compound & system & method & remark & result \\
\hline
a single Zn adatom on TiN(111), with a full layer of F in the places of the next N & unreacted with the surface & RPBE & the same calculation in r2SCAN+rVV10 missed its lab check; an idealized termination & binding energy against the free atom (positive if bound) 0.02 eV \\
reconstructed a-SiO2 surface with F & one impact of a neutral 50 eV Ar atom, incident 30° off normal, on a line 1.24 Å from O 2.6 Å below the top and 1.90 Å from Si 4.0 Å below the top, slab at 0 K, depth measured down from the highest host atom, negative above it & r2SCAN molecular dynamics & one trajectory, not a mean; a learned potential made the glass & distance from the projectile to its nearest atom (at 0.8 fs) 3.25 Å; distance from the projectile to its nearest atom (at 5 fs) 2.83 Å; distance from the projectile to its nearest atom (at 9.2 fs) 2.52 Å; distance from the projectile to its nearest atom (at 13.4 fs) 2.36 Å; distance from the projectile to its nearest atom (at 17.6 fs) 2.38 Å; distance from the projectile to its nearest atom (at 21.9 fs) 2.25 Å \\